First-principles data

With RPBE//r2SCAN+rVV10, we obtain for AlN(10-10), with one NH2 on each top Al and one H on each top N, after replacing 1.1 NH2 per nm² by Br (0.93 nm² cell) a modification-induced vacuum level shift, measured against the potential deep inside the slab of 0.48 eV.

Calculations on initially bare α-MoO3(010), after adsorbing 1.5 HBr per nm² (1.29 nm² cell) with r2SCAN+rVV10 (remark: the slab may be too thin) yield a modification-induced vacuum level shift, measured against the potential deep inside the slab of -0.02 eV.